DFT results

r2SCAN+rVV10 gives Ag1 Cs2 Se8 U3 (space group Cm) a ⟨V$_{Bader}$⟩(Cs) of 39.7 Å^3, a ⟨V$_{Bader}$⟩(Ag) of 21.2 Å^3, a ⟨V$_{Bader}$⟩(U) of 20.4 Å^3 and a ⟨V$_{Bader}$⟩(Se) of 36.9 Å^3.

r2SCAN gives Ag1 Ge1 S2 (space group Pmn2$_{1}$) a ⟨V$_{Bader}$⟩(Ag) of 21.4 Å^3, a ⟨V$_{Bader}$⟩(Ge) of 16.3 Å^3 and a ⟨V$_{Bader}$⟩(S) of 24.7 Å^3.